Calculated properties

ordered YCl₁.₅Br₁.₅ (space group Pm, monoclinic); PET-MAD-S 1.6 (machine-learned potential); lowest optical phonon at the zone centre (negative if imaginary) 50.04 cm⁻¹
Sr2ZnN2 (space group I4/mmm), +2% biaxial strain in the (100) plane, other dimensions held; PBEsol; lowest optical phonon at the zone centre (negative if imaginary) 107.7 cm⁻¹
TlSe-type InKS₂; r2SCAN; lowest optical phonon at the zone centre (negative if imaginary) 76.32 cm⁻¹; mean electronic relative permittivity 4.527; long-wavelength refractive index (mean over directions) 2.128; birefringence (extraordinary less ordinary index) 0.292
ZrSSe (space group P3m1, trigonal); PBE+D3(BJ); lowest optical phonon at the zone centre (negative if imaginary) 116.6 cm⁻¹
ordered In₀.₈Al₀.₂Sb (space group R3m, rhombohedral); SevenNet-l3i5 (machine-learned potential); lowest optical phonon at the zone centre (negative if imaginary) 21.32 cm⁻¹
L10 ZnPt, -2% equibiaxial strain in (001); PBE; lowest optical phonon at the zone centre (negative if imaginary) 143.6 cm⁻¹
ordered Sb₂Se₀.₅Te₂.₅ (space group C2/m, monoclinic); PET-MAD-S 1.6+D3(BJ) (machine-learned potential); lowest optical phonon at the zone centre (negative if imaginary) 38.44 cm⁻¹
Ta₂O₅ (space group Cmmm, orthorhombic); PBE (remark: doubtful); lowest optical phonon at the zone centre (negative if imaginary) -27.36 cm⁻¹
ordered Mg₀.₂Zn₀.₈S (space group R3m, rhombohedral); r2SCAN; lowest optical phonon at the zone centre (negative if imaginary) 44.93 cm⁻¹
TiCoSi (space group P-62m), -0.5% biaxial strain in the (0001) plane; SevenNet-0 (machine-learned potential); lowest optical phonon at the zone centre (negative if imaginary) 108.5 cm⁻¹
ScGaAl2N4 (space group Pm); MACE-MPA-0 (machine-learned potential); lowest optical phonon at the zone centre (negative if imaginary) 153.3 cm⁻¹
ordered Sn₀.₂₅Si₀.₇₅C (space group P-43m, cubic), -1% equibiaxial strain in (111); PBEsol; lowest optical phonon at the zone centre (negative if imaginary) 217.3 cm⁻¹; mean electronic relative permittivity 7.978; long-wavelength refractive index (mean over directions) 2.825
AgCrS2 (space group R3m), -1% biaxial strain in the (0001) plane; PET-OMat-S (machine-learned potential); lowest optical phonon at the zone centre (negative if imaginary) 29.01 cm⁻¹
InB4As5 (space group R3m); SevenNet-l3i5 (machine-learned potential) (remark: doubtful: it relaxed to a cell whose proportions differ from the given one's by over 8%); lowest optical phonon at the zone centre (negative if imaginary) 39.10 cm⁻¹
alpha-quartz SiO₂ (space group P3₂21, trigonal); revPBE; lowest optical phonon at the zone centre (negative if imaginary) 109.2 cm⁻¹
AlBN₂ (space group P3m1, trigonal), -2.4% equibiaxial strain in (0001); PBE; lowest optical phonon at the zone centre (negative if imaginary) 302.8 cm⁻¹; mean electronic relative permittivity 4.920
hexagonal La₂O₃, -4.5% equibiaxial strain in (11-20); PBEsol; lowest optical phonon at the zone centre (negative if imaginary) 112.4 cm⁻¹; mean electronic relative permittivity 4.999; long-wavelength refractive index (mean over directions) 2.236; vs experimental value: unstrained La2O3 (P-3m1): electronic permittivity 4 (refractive index squared), refractive index 2.03 (at 589 nm, only one index listed)
NaHF₂ (space group R-3m, rhombohedral), uniaxial [0001] strain of -3.6%, laterally clamped; PBEsol; lowest optical phonon at the zone centre (negative if imaginary) 165.0 cm⁻¹; mean electronic relative permittivity 1.737
Nb3Mo3PtAl (space group Pmm2); PET-MAD-S 1.6 (machine-learned potential); lowest optical phonon at the zone centre (negative if imaginary) 109.3 cm⁻¹
NiW (space group P4/mmm, tetragonal), +1.6% equibiaxial strain in (001); PBEsol; lowest optical phonon at the zone centre (negative if imaginary) 171.7 cm⁻¹
GeHf2N4 (space group P21/m); PET-OMAD-S+D3(BJ) (machine-learned potential); lowest optical phonon at the zone centre (negative if imaginary) -107.8 cm⁻¹
TiSiO₄ (space group Cmmm, orthorhombic); LDA (remark: doubtful); lowest optical phonon at the zone centre (negative if imaginary) 124.5 cm⁻¹; mean electronic relative permittivity 5.726; long-wavelength refractive index (mean over directions) 2.393
AuLa (space group Cmcm, orthorhombic), at p = 0.5 GPa; PBEsol; lowest optical phonon at the zone centre (negative if imaginary) 60.02 cm⁻¹
Ba2LaTaO6 (space group R-3); r2SCAN; lowest optical phonon at the zone centre (negative if imaginary) 31.31 cm⁻¹
WNbCN (space group Pmm2, orthorhombic), -3% equibiaxial strain in (010); PBEsol; lowest optical phonon at the zone centre (negative if imaginary) 212.7 cm⁻¹
SiMo4Ge7 (space group Pm); PET-OMAD-S (machine-learned potential); lowest optical phonon at the zone centre (negative if imaginary) 109.7 cm⁻¹
hcp Co (space group P63/mmc); r2SCAN; lowest optical phonon at the zone centre (negative if imaginary) -260.4 cm⁻¹
ordered Ta₀.₅Nb₀.₅As (space group Imm2, orthorhombic), -1% equibiaxial strain in (001); r2SCAN; lowest optical phonon at the zone centre (negative if imaginary) 133.8 cm⁻¹
Pb2HfTiO6 (space group P21/c); SevenNet-0+D3(BJ) (machine-learned potential); lowest optical phonon at the zone centre (negative if imaginary) -175.6 cm⁻¹
ordered Ge₀.₁₂₅Si₀.₈₇₅ (space group P-43m, cubic); PBE; lowest optical phonon at the zone centre (negative if imaginary) 120.5 cm⁻¹
Ge₃C (space group P-6m2, hexagonal); PBE; lowest optical phonon at the zone centre (negative if imaginary) 50.57 cm⁻¹
TiSi (space group Cmmm), +1% uniaxial strain along [010]; MACE-MPA-0 (machine-learned potential); lowest optical phonon at the zone centre (negative if imaginary) 141.8 cm⁻¹